Calculated properties

Calculations on Pca2₁ ZrO<sub>2</sub> with an uncompensated oxygen-vacancy concentration of 1.56% of the O sublattice ((001) film, -2% biaxial, Zr<sub>32</sub>O<sub>63</sub> cell, coherent reversal (tetragonal pathway)) with r2SCAN+rVV10 (remark: this method missed its lab check; real films switch at far lower fields) yield an intrinsic coercive field from the path's steepest slope (forward) of 11.4 MV/cm and an intrinsic coercive field from the path's steepest slope (backward) of 11.4 MV/cm.
With r²SCAN, we obtain for an O atom (bonded to 2 Ga and 1 Zn; 2.85 Å from the defect) at an O vacancy (charge +2; the missing O was bonded to 2 Ga and 1 Zn; nearest metals Ga at 1.7 Å, Ga at 2.0 Å, Zn at 2.3 Å, Ga at 2.6 Å and Ga at 2.7 Å) in amorphous Ga-Zn-O with Ga:Zn = 1:1 (remark: such values missed their lab check; a learned potential made the glass) a quadrupole coupling C_Q of ¹⁷O of 5.80 MHz and a field-gradient asymmetry η of 0.27.
Calculations on Be replacing B in HfB<sub>2</sub> in No. 191 (rich limits from the elemental reference phases or the onset of spontaneous vacancy formation, neglecting secondary compound phases) with optB86b-vdW on r2SCAN geometries (remark: not checked against measurements; may not be converged with the cell's size) yield a solution energy (Hf-rich, Be from bulk Be) of -0.82 eV and a solution energy (B-rich, Be from bulk Be) of 0.75 eV.
With rev-vdW-DF2, we obtain for the reaction Co(acac)2* → Co(CH3C(O)CHC(CH2)O)(acac)* + H* on Si-terminated CoSi2(111) precovered with 2.7 acac per nm² (1.49 nm² cell, acac: acetylacetonate) (remark: this method missed its lab check on clean surfaces' barriers; the barrier may be far too high, as the path may not begin at the reactant's lowest pose; the surface itself rearranges; the layer rearranges into a higher form than its reference, and a lower one may exist; the search may have missed a lower arrangement of the layer; it binds differently on the clean surface) an energy of the transition state less that on the clean surface, both relative to the gas of 2.52 eV.
With binary-encounter-Bethe (BEB) theory on G0W0 levels//ωB97X-D3(BJ), we obtain for gaseous MnCp(NH2) (name: amido(cyclopentadienyl)manganese) (remark: not checked against measurements) an electron-impact ionization rate coefficient (Maxwellian electrons, kT = 2 eV) of 8.9e-16 m³/s, an electron-impact ionization rate coefficient (Maxwellian electrons, kT = 3 eV) of 5.6e-15 m³/s, an electron-impact ionization rate coefficient (Maxwellian electrons, kT = 5 eV) of 3e-14 m³/s and an electron-impact ionization rate coefficient (Maxwellian electrons, kT = 10 eV) of 1.4e-13 m³/s.
Calculations on O vacancy near the amorphous La<sub>2</sub>O<sub>3</sub>/amorphous SiO<sub>2</sub> interface (6.1 Å inside amorphous La<sub>2</sub>O<sub>3</sub> from interface 1, site with 4 bonds to La, E<sub>F</sub> set at E<sub>V</sub> of amorphous La<sub>2</sub>O<sub>3</sub>, exchange with O<sub>2</sub> molecules) with r²SCAN (remark: one site in one model; includes a wider rearrangement of the stack; not checked against measurements) yield a formation energy (charge -1) of 9.34 eV.
With LAK on r2SCAN geometries, we obtain for an O atom (bonded to 1 Ga and 3 Zn; 3.42 Å from the defect) at interstitial H (charge +1; as a hydroxyl; nearest metals Zn at 2.3 Å, Zn at 2.5 Å, Ga at 2.6 Å, Zn at 2.8 Å and Zn at 2.9 Å) in amorphous Ga-Zn-O with Ga:Zn = 1:2 (remark: such values missed their lab check; a learned potential made the glass) a quadrupole coupling C_Q of ¹⁷O of -2.74 MHz.
With PBEsol on r2SCAN+rVV10 geometries, we obtain for anatase TiO2 with 1 C for Ti in 16 formula units (stress-free, space group P1, the ideal anatase cell's axes a ≤ b) (remark: not checked against measurements) a mean Born effective charge of O along a of -3.06 e, a mean Born effective charge of O along b of -2.92 e and a mean Born effective charge of O along c of -2.68 e.
Calculations on the Al–Cu complex (Al<sub>Hf</sub>–Cu<sub>i</sub>) in m-HfO<sub>2</sub> (charge -1, spin 1/2, about C1 symmetry, nucleus: O with 1 Al at 1.89 Å, 1 Cu at 1.95 Å and 2 Hf at 2.12 to 2.16 Å, 1.95 Å from the atom with the most spin) with PBEsol on HSE06 geometries (remark: this charge is never the stable one) yield an isotropic ¹⁷O hyperfine coupling a of -20.6 MHz, an axial ¹⁷O hyperfine coupling b (A∥ = a + 2b) of -10.5 MHz and a net spin on the atom (in its Voronoi cell) of 0.066 electrons.
With HSE06, we obtain for Sr replacing Y in Y<sub>3</sub>Al<sub>5</sub>O<sub>12</sub> garnet (remark: a charge may not be stable; the host's gap may be too narrow; not checked against measurements) a transition level above valence band (+1/-1) of 0.87 eV and a transition level below conduction band (+1/-1) of 5.42 eV.
Calculations on one impact of a neutral 50 eV Ar atom on amorphous SiO<sub>2</sub> with 2.1 OSiMe3 and 2.1 OH groups per nm² (incident at 0° to the surface normal, trajectory 1.65 Å from H (height 1.5 Å above the top) and 0.92 Å from O (depth 1.2 Å below the top), 0 K slab, snapshot at peak projectile force) with RPBE on r2SCAN geometries (remark: not checked against measurements; one trajectory, not a mean; a learned potential made the glass) yield a potential energy (relative to the slab at rest and the projectile far away) of 12.31 eV.
With r2SCAN ΔSCF on HSE06 geometries, we obtain for an N atom (bonded to 3 Si at 1.74 to 1.79 Å; 2.7 Å from the defect's centre; 0.4 Å into the Si from the interface) at an N vacancy with added 2 F (charge 0; spin moment 1 μB; at the interface) in a stack of Si<sub>3</sub>N<sub>4</sub>/Si(001) stack (remark: atoms' shifts narrowly missed their lab check; one small model of the interface; the mean of any spin-split line; includes this model's interface dipole) a core-level N 1s binding-energy shift (relative to the mean line inside the amorphous Si3N4 without the defect) of -0.30 eV.
Calculations on Ti replacing La in A-type La<sub>2</sub>O<sub>3</sub> (N↑ − N↓ equivalent to 0 μB at q = +1 and 1 μB at q = 0) with HSE06 (remark: the host also self-traps holes; such energies were too low in their lab check) yield a vertical emission energy if radiative (hole capture at charge 0) of 2.59 eV.
With LAK on r2SCAN geometries, we obtain for an O atom (bonded to 2 In and 1 Ga; 3.98 Å from the defect) at interstitial H (charge -1; as H on metal; nearest metals In at 1.8 Å, Ga at 2.5 Å, Zn at 2.7 Å, In at 3.0 Å and Ga at 3.1 Å) in amorphous 3:2:1 indium-gallium-zinc oxide (remark: such values missed their lab check; a learned potential made the glass; usually not the lowest form at this charge) a quadrupole coupling C_Q of ¹⁷O of 3.28 MHz.
With HSE06, we obtain for Nb_Se defect in a free-standing 2H-MoSe<sub>2</sub> monolayer (remark: a charge is only barely stable; such values missed their lab check) a transition level above valence band (0/-1) of 1.89 eV, a transition level below conduction band (0/-1) of 0.08 eV and a transition level relative to the vacuum level (0/-1) of -3.83 eV.
With transition-state theory on rev-vdW-DF2//r2SCAN+rVV10, we obtain for the reaction Ge-H* + Ti(NMe2)4 → Ge-Ti(NMe2)3* + HNMe2 (ligand exchange on a hydrogen-ended surface) on Ge(100)-(2×1), with one H on each dimer atom (1.28 nm² cell) (remark: not checked against measurements; a lower path may exist) a log10 of the rate constant of crossing the barrier in s⁻¹ (from the adsorbed state, 100 °C) of 9.8, a log10 of the rate constant of crossing the barrier in s⁻¹ (from the adsorbed state, 200 °C) of 10.4, a log10 of the rate constant of crossing the barrier in s⁻¹ (from the adsorbed state, 300 °C) of 10.9 and a log10 of the rate constant of crossing the barrier in s⁻¹ (from the adsorbed state, 400 °C) of 11.2.
With harmonic transition-state theory on r2SCAN+rVV10//rev-vdW-DF2, we obtain for the reaction SiH3CH3* → SiH2CH3* + H* on Si-terminated C54-TiSi2(111) precovered with 8.8 Si per nm² (1.36 nm² cell) (remark: the same calculation in rev-vdW-DF2 missed its lab check on clean surfaces' barriers) a log10 of the forward rate constant in s⁻¹ (200 °C) of 3.3, a log10 of the forward rate constant in s⁻¹ (300 °C) of 4.8, a log10 of the forward rate constant in s⁻¹ (400 °C) of 5.8, a log10 of the backward rate constant in s⁻¹ (300 °C, per site at unit coverages) of -1.2 and a log10 of the reaction probability per collision from the gas (300 °C) of -7.7.
Calculations on S bound to the Rh vacancy in RhAl in No. 221 with PBEsol on rescaled r2SCAN geometries (remark: not checked against measurements; the small cell strains the interstitial, raising its energy) yield a log10 of the vacancies per host atom needed to trap half of the S (100 °C) of -51.0, a log10 of the vacancies per host atom needed to trap half of the S (400 °C) of -28.7 and a log10 of the vacancies per host atom needed to trap half of the S (800 °C) of -18.4.
Calculations on Mg on C's site in 3C-SiC in F-43m (charge +1, 1 unpaired electron, Mg relaxed off the site, like an interstitial beside a vacancy, no free-carrier scattering, 1e20 defects/cm³) with HSE06 (partly with r2SCAN force constants) + T-matrix and Boltzmann transport (remark: the same calculation in r2SCAN missed its lab check on dopants that give free carriers; leaves out scattering by the defect's spin or reorientation; rough, as its electronic state depends on the k-points) yield a mean phonon-defect scattering rate from the mass change alone (2 THz) of 0.013 ns⁻¹, a mean phonon-defect scattering rate from the mass change alone (3 THz) of 0.070 ns⁻¹, a mean phonon-defect scattering rate from the mass change alone (4 THz) of 0.25 ns⁻¹, a mean phonon-defect scattering rate from the mass change alone (6 THz) of 1.7 ns⁻¹, a mean phonon-defect scattering rate from the mass change alone (8 THz) of 9.1 ns⁻¹ and a mean phonon-defect scattering rate from the mass change alone (12 THz) of 7.7 ns⁻¹.
With r²SCAN, we obtain for Mg on Zn's site next to interstitial Li in wurtzite ZnO in P63mc (charge +1, Cs symmetry, local vibrational mode: the 3rd highest of 5, in a phonon gap) (remark: its lab check passed, but had no case like this) a harmonic wavenumber of 313 cm-1 and a harmonic wavenumber (²⁶Mg in place of ²⁴Mg at the defect's Mg) of 308 cm-1.
Calculations on F on O's site in amorphous In-Ga-Zn oxide (In:Ga:Zn = 1:3:2) (at an O site originally bonded to Ga at 1.85 Å, In at 2.06 Å, In at 2.12 Å, Zn at 2.47 Å) with HSE06 (remark: a learned potential made the glass; not checked against measurements; one site in one model; it settled at another place or with other bonds) yield a Fermi level, counted upwards from the conduction band minimum, at which the ion takes two electrons and parts into a neutral O vacancy and a distant ion (charge +1) of 0.30 eV.
With r2SCAN+rVV10, we obtain for B<sub>2</sub>H<sub>6</sub> on unpassivated GaAs(110) (associative (non-dissociative) adsorption at 0.74 nm⁻²) a net Bader charge on the adsorbate of 0.01 e and a vacuum level shift on adsorption of -0.22 eV.
With r2SCAN with a full core hole, we obtain for an O atom (neighbours Zn at 1.89 Å (which has 4 O), In at 2.11 Å (6 O), In at 2.18 Å (6 O), In at 2.27 Å (6 O)) in amorphous In-Zn oxide (In:Zn = 2:1) (defect-free, quenched sample 7, 1 eV broadening, energy scale calibrated to ZnO's measured peak) (remark: such values missed their lab check; a learned potential made the glass) an onset of the O K-edge absorption (where the cross-section reaches 0.25 Mb) of 531.94 eV, a centroid of the O K-edge absorption (over 528 to 548 eV) of 538.57 eV, a peak energy of the O K-edge absorption (1st of 3 peaks) of 533.6 eV, a peak energy of the O K-edge absorption (2nd of 3 peaks) of 538.4 eV and a peak energy of the O K-edge absorption (3rd of 3 peaks) of 543.1 eV.
Calculations on the F–Mg complex (F<sub>O</sub>–Mg<sub>Al</sub>) in sapphire (Al<sub>2</sub>O<sub>3</sub>) (charge -1, spin 1/2, about C1 symmetry, nucleus: Al with 5 O at 1.83 to 2.00 Å, 2.69 Å from the atom with the most spin) with HSE06 (remark: this charge is never the stable one; the isotropic part lacks core polarization) yield an isotropic ²⁷Al hyperfine coupling a of 208 MHz and an axial ²⁷Al hyperfine coupling b (A∥ = a + 2b) of 10.4 MHz.
With B3LYP-D4/C-PCM, we obtain for the first transition state for acid hydrolysis with H<sub>3</sub>O⁺ of the SiO<sub>2</sub> cluster model SiF<sub>3</sub>-OSi(OH)<sub>3</sub> at its Si-O bond, in water (no further explicit waters, etchant at 1 mol/L, associative path; at this point: Si-O forms and H transfer) a Si-O distance (bond to the leaving group) of 1.693 Å, a magnitude of the imaginary frequency of 141 cm-1, a Si-O distance (forming bond) of 2.441 Å and an angle between the forming bond and the bond to the leaving group of 69 degrees.
With rev-vdW-DF2, we obtain for an interstitial B atom beneath the Al<sub>3</sub>Ti(110) surface with Al termination (B: 1.4 at./nm², strongest-binding site ≤ 2.15 Å deep) a vibrational frequency of B in the fixed host (lowest of three modes) of 490 cm⁻¹, a vibrational frequency of B in the fixed host (middle of three modes) of 601 cm⁻¹ and a vibrational frequency of B in the fixed host (highest of three modes) of 652 cm⁻¹.
Calculations on (111)-oriented polar orthorhombic ZrO<sub>2</sub> (space group Pca2_1) between short-circuited (0001)-oriented ruthenium electrodes (6 cation planes thick, hcp Ru strained to fit the film, abrupt single-domain model, polarization counted from cubic fluorite, with 1 O removed for each outermost cation at its top interface, polarized toward the top interface) with r2SCAN+rVV10 (remark: not checked against measurements) yield a shift of the top interface's electron barrier from the stoichiometric interface's of -0.67 eV.
With r2SCAN on HSE06 geometries, we obtain for Hf replacing Al in wurtzite AlN (charge -1, spin 1, about Cs symmetry, nucleus: Al with 4 N at 1.87 to 1.91 Å, 3.35 Å from the atom with the most spin) (remark: the ground state is unsure; the isotropic part lacks core polarization) an isotropic ²⁷Al hyperfine coupling a of 18.5 MHz and an axial ²⁷Al hyperfine coupling b (A∥ = a + 2b) of 0.93 MHz.
With RPBE, we obtain for WC in No. 187 (structure type WC, shear plane (10-11), shear direction [-12-10], other σ<sub>ij</sub> = 0) a true shear stress (at 19.5% shear strain) of 34.5 GPa, a true shear stress (at 21% shear strain) of 34.3 GPa, a true shear stress (at 21.9% shear strain) of 33.6 GPa, a true shear stress (at 22.8% shear strain) of 32.8 GPa and a true shear stress (at 24.5% shear strain) of 30.4 GPa.
Calculations on the reaction Si-N + HCl → Si-Cl + H-N of one molecule with one Si-N bond in amorphous Si2N2O (at the bond with the lowest transition state found) with rev-vdW-DF2 on r2SCAN+rVV10 geometries (remark: barely checked against measurements; a learned potential made the glass; probably about 0.2 eV too low, to judge by coupled cluster on molecules; the molecule may have easier ways to react; the attacked bond doesn't fully break) yield an activation barrier (from the molecule's lowest state beside the bond) of 0.10 eV.
Calculations on the Ag solute atom at the (111) surface of Ir in No. 225 (Ag adsorbed at a threefold hcp site on the terrace, one every 8.1 Å along the step direction, unreconstructed (332) vicinal with 12.5 Å wide terraces and close-packed type-B steps (triangular microfacets)) with PBEsol yield a height above the unrelaxed terrace of 2.13 Å and a shortest Ag-Ir distance of 2.71 Å.
With HSE06-D3(BJ)//r2SCAN+rVV10, we obtain for the etch step (*Si)(*SiH)2SiH + Cl2(g) → (*SiH)2SiHCl + *SiCl (Cl2 breaking the Si-Si back bond) on (110)-oriented silicon in which every top surface atom carries one H atom (computational cell spanning 1.25 nm² in the surface plane) (remark: not checked against measurements) a reaction energy (from the separated reactants to the product) of -2.43 eV.